First-principles data

Task: estimate the r²SCAN result for Nb<sub>2</sub>RhAl<sub>3</sub> (P6<sub>3</sub>/mmc).
Answer: CIE L* 76, CIELAB a* 1, b* coordinate in CIELAB colour space -2 and metric chroma C*<sub>ab</sub> 2

Task: estimate the r²SCAN result for Sr<sub>2</sub>Ca<sub>2</sub>In<sub>2</sub>N (I4<sub>1</sub>/amd).
Answer: CIE L* 76, CIELAB a* 1, b* coordinate in CIELAB colour space 5 and metric chroma C*<sub>ab</sub> 5

Task: estimate the r²SCAN result for Sr<sub>3</sub>Zn<sub>4</sub>Ga<sub>4</sub> (Immm).
Answer: CIE L* 78, CIELAB a* 4, b* coordinate in CIELAB colour space 10 and metric chroma C*<sub>ab</sub> 10

Task: estimate the r²SCAN result for Y<sub>6</sub>Pd<sub>5</sub>Sn (Cmmm).
Answer: CIE L* 71, CIELAB a* 1, b* coordinate in CIELAB colour space 15 and metric chroma C*<sub>ab</sub> 15

Task: estimate the r²SCAN result for lacunar spinel GaTa<sub>4</sub>Se<sub>8</sub>.
Answer: CIE L* 65, CIELAB a* 3, b* coordinate in CIELAB colour space 2 and metric chroma C*<sub>ab</sub> 3

Q: What does r²SCAN give for MgNi3B2 (P6422)?
A: The CIE L* is 77, the CIELAB a* is 4, the b* coordinate in CIELAB colour space is 9 and the metric chroma C*<sub>ab</sub> is 9.

Task: estimate the r²SCAN result for Ca<sub>3</sub>Pt<sub>8</sub>Ge (R3m).
Answer: CIE L* 80, CIELAB a* 0.00, b* coordinate in CIELAB colour space 2 and metric chroma C*<sub>ab</sub> 2

Task: estimate the r²SCAN result for LaAgZn<sub>2</sub> (F-43m).
Answer: CIE L* 83, CIELAB a* 0.00, b* coordinate in CIELAB colour space 15 and metric chroma C*<sub>ab</sub> 15

Q: What does r²SCAN give for La2MgZn4Ga3 (P-4m2)?
A: The CIE L* is 79, the CIELAB a* is 1, the b* coordinate in CIELAB colour space is -1 and the metric chroma C*<sub>ab</sub> is 1.

Q: What does r²SCAN give for Ga<sub>5</sub>Sn (Immm)?
A: The CIE L* is 96, the CIELAB a* is -1, the b* coordinate in CIELAB colour space is 0.00 and the metric chroma C*<sub>ab</sub> is 1.

Q: What does r²SCAN give for LaCu<sub>4</sub>Zn<sub>8</sub> (I4/mmm)?
A: The CIE L* is 85, the CIELAB a* is -2, the b* coordinate in CIELAB colour space is 2 and the metric chroma C*<sub>ab</sub> is 2.

Q: What does r²SCAN give for Y<sub>2</sub>Pd<sub>2</sub>Ge (C2/c)?
A: The CIE L* is 76, the CIELAB a* is 0.00, the b* coordinate in CIELAB colour space is 6 and the metric chroma C*<sub>ab</sub> is 6.